DFT results

r2SCAN+rVV10 on r2SCAN geometries gives brittle cleavage along a (100) sheet of Cd solutes occupying Cu lattice sites in copper (space group Fm-3m) (Cd areal density 3.92 nm⁻², i.e. 1 per 4 in-plane primitive cells, uncharged cell, interlayer spacing 1.79 Å at the cut) (remark: not checked against measurements) a change in the rigid work of separation per Cd atom (from the pure crystal's) of -0.76 eV, a peak traction (in rigid separation, estimated at r2SCAN's peak opening) of 22.1 GPa and a relative change in the peak traction (from the pure crystal's, estimated at r2SCAN's peak opening) of -12.5 %.